{"compound": "Ag", "space_group": "Fm-3m", "system": "interstitial C at the intrinsic stacking fault on (111)", "method": "RPBE on rescaled r2SCAN geometries (VASP)", "remark": "not checked against measurements", "ΔE_seg, most favourable site in the fault, negative values favouring segregation [eV]": -0.139}
{"compound": "Br⁻ formation from gaseous CHBr by electron-induced ion-pair dissociation, leaving CH⁺", "method": "PBE0-D3(BJ)//ωB97X-D3(BJ)", "remark": "not checked against measurements; a ground state's spin is unsure", "thermodynamic energy threshold E_thr at 0 K [eV]": 11.17}
{"compound": "clean Cu(111) surface", "system": "Si atom (in Cl3Si; bonded to 3 Cl, and to Cu of the surface) of reacted SiCl4 (split into Cl3Si (on Cu) and Cl (on Cu)), coverage 1.14 × 10¹⁴ cm⁻²", "method": "PBEsol ΔSCF on r2SCAN+rVV10 geometries", "remark": "its lab check passed, but had no case like this; other products may be lower", "Si 2p3/2 core-level binding energy relative to EF (calibrated against one experimental peak) [eV]": 101.41}
{"compound": "amorphous InGaZnO_x (In/Ga/Zn molar ratio 2/2/1)", "system": "O atom (bonded to 1 In and 2 Ga at 1.87 to 2.14 Å), quenched sample no. 7, free of defects", "method": "LAK on r2SCAN geometries", "remark": "such values missed their lab check; a learned potential made the glass", "oxygen-17 quadrupolar coupling C_Q [MHz]": 4.79}
{"compound": "Ga0.75Sc0.25N in the NaCl (B1) structure containing 16.7% yttrium on the metal sites", "system": "fully relaxed, single Ga28Sc12Y8N48 SQS", "method": "r2SCAN meta-GGA", "remark": "not checked against measurements", "lattice constant a [angstrom]": 4.459}
{"compound": "nickel at the coincidence-lattice interface of molybdenum (110) with the (0001) face of β-phase Si3N4", "system": "solute at an Mo site, 1.2 Å from the interface plane, 1.05 nm² of interface per solute atom, matching 15:2 surface unit cells, rotated 19.5°, Si3N4 at 3.6% and 1.5% strain", "method": "r2SCAN meta-GGA", "remark": "not checked against measurements; an idealized interface, with no sites tried inside the Si3N4", "impurity segregation energy with respect to the substitutional position in bulk Mo (negative = attractive) [eV]": -1.70}
{"compound": "Re diffusion along the Σ5 (210)[001] symmetric tilt grain boundary in fcc Ir", "method": "RPBE", "remark": "the same calculation in r2SCAN missed its lab check; not relaxed in its magnetic state", "ΔE_seg (reference: most stable solute site in bulk Ir, negative = segregation favored) [eV]": -0.06}
{"compound": "RuAl", "space_group": "Pm-3m", "system": "Pt migration by the vacancy mechanism, on Al's site, paired with a vacancy of Al, rich limits set by the pure elements or spontaneous vacancies, ignoring other compounds", "method": "optB86b-vdW on r2SCAN geometries", "remark": "the same calculation in r2SCAN missed its lab check; a lower, disordered structure isn't counted; a structure wasn't relaxed in its final electronic state; an upper bound; the vacancy wasn't relaxed in its final electronic state; diffusion in real samples may be far faster", "activation energy of diffusion with equilibrium vacancies, Ru-rich [eV]": 5.28, "activation energy of diffusion with equilibrium vacancies, Al-rich [eV]": 6.54}
{"compound": "gaseous MoO2(OEt)", "system": "name: ethoxodioxomolybdenum", "method": "binary-encounter-Bethe (BEB) theory on Hartree-Fock orbitals with an ωB97M-V threshold", "remark": "not checked against measurements; Hartree-Fock's electronic state may differ from DFT's", "total EI cross section (70 eV) [Å²]": 12.4, "total EI cross section (100 eV) [Å²]": 12.7, "total EI cross section (200 eV) [Å²]": 10.8, "total EI cross section (500 eV) [Å²]": 6.65, "total EI cross section (1000 eV) [Å²]": 4.12}
{"compound": "InP", "space_group": "F-43m, no. 216", "system": "substitutional Cd on the In site at the (111) intrinsic stacking fault, net charge -1, measured from its energy in the bulk on whichever side of the polar fault is lower in energy", "method": "HSE06 on r2SCAN geometries (VASP)", "remark": "not checked against measurements; uncertain by about 0.005 eV from the potential step across the fault", "relative energy of the site with local hexagonal stacking 0.4 Å from the fault midplane on the cation-face side [eV]": 0.020, "relative defect energy ΔE at a hexagonal (h) site 3.0 Å from the fault mid-plane towards the anion-polar face [eV]": -0.001}
{"compound": "bare α-Al2O3(0001)", "system": "etch step SF4(g) → F (on 1 Al) + SF3 (near the surface, with no covalent bond to it), where the SF3 is held as a cation (SF4 breaking its S-F bond), 1.37 nm² cell", "method": "transition-state theory on r2SCAN+rVV10", "remark": "not checked against measurements", "log10 of the barrier-crossing rate constant in s⁻¹ from the path's initial state at 25 °C": 10.8, "log10 of the barrier-crossing rate constant in s⁻¹ from the path's initial state at 250 °C": 11.8, "log10 of the barrier-crossing rate constant in s⁻¹ from the path's initial state at 600 °C": 12.3}
{"compound": "gas-phase ion-pair formation e⁻ + SnMe2(CF3) → SnMe(CF3)⁻ + CH3⁺ + e⁻", "method": "r2SCAN-D4//ωB97X-D3(BJ)", "remark": "not checked against measurements", "thermodynamic energy threshold E_thr at 0 K [eV]": 10.12}
{"compound": "binding of the CHN4⁻ anion to [Zn(H2O)6]²⁺ yielding [Zn(CHN4)(H2O)5]⁺ + H2O in water", "system": "ligand, in any protonation state: tetrazolate", "method": "DLPNO-CCSD(T)/CBS//B3LYP-D4 plus ωB97M-V/SMD solvation with no outer waters", "remark": "the same calculation in ωB97M-V/SMD missed its lab check; the method's mean absolute error on like measurements is 9.5 log units", "log10 of the association constant at 25 °C": 4.7}
{"compound": "polar orthorhombic (Pca21) ZrO2 with Ba on 3.12% of the cation sites and compensating vacancies on 1.56% of the O sites", "system": "clamped to the polar phase's (001) plane at +2% biaxial strain, in its own lowest orientation, one quasi-random Zr31BaO63 cell", "method": "HSE06 on r2SCAN+rVV10 geometries", "remark": "not checked against measurements", "HOMO energy relative to the polar Pca2_1 film, anion-aligned [eV]": -0.05, "conduction-band-minimum shift from the polar Pca21 film's value, anion-aligned [eV]": 0.10}
{"compound": "AlN(10-10), with one NH2 on each top Al and one H on each top N", "system": "band of the symmetric N-C stretch of CH3 bonded to N (mixed with the rock of CH3 bonded to N; 3 modes per cell) at the reacting site after the step N-H* + Hf(NMe2)4 → N-Hf(NMe2)3* + HNMe2, 0.9 nm² cell", "method": "DFT (PBEsol)", "remark": "the product may have lower forms", "average interatomic distance in the bonds that stretch [angstrom]": 1.444}
{"compound": "ZnO", "system": "point defect Mn_{Zn}, charge +1, spin 2, about Cs symmetry, nucleus: Zn with 4 O at 1.96 to 2.02 Å, 3.27 Å from the atom with the most spin, mean of 2 alike", "method": "HSE06 hybrid DFT", "CQ(⁶⁷Zn) [MHz]": 7.89, "EFG asymmetry parameter η": 0.50, "net spin within the atom's Voronoi cell [electrons]": 0.003, "Ns↑ − Ns↓ in the atom's PAW sphere [electrons]": 0.001, "p-projected spin magnetization within the atom's PAW sphere [electrons]": 0.001}
{"compound": "the product complex of the gas-phase silylation ScCp3 + SiH4 → Sc(SiH3)Cp2 + CpH", "system": "singlet", "method": "PW6B95-D3(BJ)//ωB97X-D3(BJ)", "remark": "not checked against measurements", "298 K enthalpy referenced to the isolated reactants [kJ mol⁻¹]": 54.2}
{"compound": "clean Si(001)-2×1, with one Ga atom in the nearest like top site that isn't bonded to the site", "system": "reaction SiH4(g) → SiH3* + H* (dissociative adsorption) at the two atoms of one dimer (bare Si and bare Si), 2.36 nm² cell", "method": "transition-state theory on r2SCAN+rVV10", "remark": "this method missed its lab check on barriers", "base-10 logarithm of the rate constant (s⁻¹) at 800 °C, with the adsorbed state as the initial state": 10.6, "base-10 logarithm of the rate constant (s⁻¹) at 1000 °C, with the adsorbed state as the initial state": 10.9}
{"compound": "reaction cyclo[CH2CH2CH2CH2CHCH]* → cyclo[CH2CH2CH2CHCHCH]* + H* on Si-terminated C49-TiSi2(021) (axes a < c < b)", "method": "rev-vdW-DF2", "C-H bond length in the transition state (breaking bond) [angstrom]": 1.41, "modulus of the imaginary harmonic frequency of the transition structure on a rigid slab [cm-1]": 900, "net charge on the adsorbate at the saddle point (Bader partitioning) [e]": -0.58, "ΔZPE‡ (forward) [eV]": -0.19}
{"compound": "gaseous GaMe3⁻", "system": "doublet, anion of: trimethylgallium (TMGa)", "method": "ωB97X-D3(BJ)", "remark": "the ion is at best metastable", "r(Ga-C) (center to ligand) [angstrom]": 2.037, "C–Ga–C interatomic angle [degrees]": 110}
{"compound": "wurtzite GaN with Ca on 16.7% of the cation sites and Ta on 8.33% of the cation sites", "system": "stress-free, one quasi-random Ga36Ca8Ta4N48 cell, uniform polarization reversal through the layered hexagonal structure", "method": "DFT-LDA", "remark": "the same calculation in r2SCAN+rVV10 missed its lab check; real films switch at far lower fields", "intrinsic coercive field from the maximum slope of the switching path, forward [MV/cm]": 31.6, "ideal coercive field from the steepest point of the switching energy profile, backward [MV/cm]": 28.6}
{"compound": "β-Si3N4(0001) functionalized with NH2 at 6.0/nm² and NH at 6.0/nm²", "system": "band of the antisymmetric Si-N stretch of NH bonded to two Si (one mode per cell) at the reacting site after the step N-H* + SiMe3Cl → N-SiMe2Cl* + CH4, A_cell = 1.5 nm²", "method": "rev-vdW-DF2", "remark": "such values missed their lab check in r2SCAN+rVV10; the product may have lower forms", "harmonic vibrational frequency [cm-1]": 983}
{"compound": "a single Ir adatom at a close-packed step of Ta(110)", "method": "r2SCAN+rVV10", "remark": "this method missed its lab check on barriers; the slab's magnetism may be an artefact", "hop barrier for an adatom attached at the step's foot, moving along the step [eV]": 0.693}
{"compound": "dissociation of adsorbed MoOBr into MoBr* and O* on Si-terminated t-MoSi2(112) (tetragonal)", "method": "r2SCAN+rVV10//rev-vdW-DF2", "remark": "the same calculation in rev-vdW-DF2 missed its lab check", "activation barrier relative to the adsorbed reactant [eV]": 1.17}